amorphous Ga-Zn oxide (Ga:Zn = 5:1), O atom (neighbours Ga at 1.86 Å (which has 4 O), Zn at 1.94 Å (4 O), Ga at 2.03 Å (4 O); 2.26 Å from the defect) at an O vacancy holding two H (charge +1; as one H on metal and a hydroxyl; the missing O was bonded to 3 Ga; nearest metals Ga at 1.8 Å, Ga at 1.9 Å, Ga at 2.3 Å, Zn at 2.8 Å and Ga at 3.0 Å) / DFT-r2SCAN (remark: a learned potential made the glass; this form is never the stable one in HSE06) / net s spin on the atom (in its PAW sphere) 0.009 electrons / net p spin on the atom (in its PAW sphere) 0.067 electrons
amorphous In-Ga-Zn-O (In:Ga:Zn = 1:2:1), Ga atom (bonded to 5 O; 3.86 Å from the defect) at an O vacancy holding two H (charge +2; as one H on metal and a hydroxyl; the missing O was bonded to 2 In, 1 Ga and 1 Zn; nearest metals Zn at 2.0 Å, Ga at 2.1 Å, In at 2.5 Å, In at 2.9 Å and Ga at 3.2 Å) / DFT-r2SCAN (remark: such values missed their lab check; a learned potential made the glass) / quadrupole coupling C_Q of ⁷¹Ga -12.2 MHz / field-gradient asymmetry η 0.41
one Cu atom on free-standing single-layer h-BN from which one hexagonal ring of six atoms is removed, where it lands / r2SCAN+rVV10 / Bader charge of Cu 0.44 e / Hirshfeld moment of Cu 0.43 μB / net spin moment 1 μB / shortest Cu-N distance 1.96 Å / shortest Cu-B distance 2.00 Å
cubic scandium sesquioxide, F(O) / DD-RSH-CAM (remark: a charge may not be stable; this method missed its lab check on levels) / emission width at 300 K (hole capture at charge 0) 0.74 eV